DFT results

Au<sub>2</sub>ScGaO<sub>4</sub> (P-3m1) was studied in PBE, where its shear modulus (Hill average) equals 47.25 GPa, its Young's modulus (Hill average) equals 127.5 GPa, its elastic constant C11 equals 197.6 GPa, its elastic constant C12 equals 79.41 GPa, its elastic constant C13 equals 100.0 GPa and its elastic constant C33 equals 372.8 GPa.

TbV4Fe8 (I4/mmm) was studied in PBE, where its energy of formation equals -0.12 eV/atom.